{"compound": "Pt3Ni5", "space_group": "P4/mmm", "system": "(110) surface, 3.8 Å film", "method": "MEAM (force field)", "specific surface energy [J m-2]": 1.98}